Computed values

Within GGA-PBEsol, the band of the O-H stretch of hydrogen-bonded OH bonded to Si (one mode per cell) at the reacting site after the step O-H* + HfCl4 → O-HfCl3* + HCl on OH-terminated amorphous SiO2 (4.1 OH nm⁻²) (cell area 1.5 nm²) (remark: such values missed their lab check in r2SCAN+rVV10; one small patch, and a learned potential made the glass; the product may have lower forms) is found to have a harmonic frequency ω of 3317 1/cm.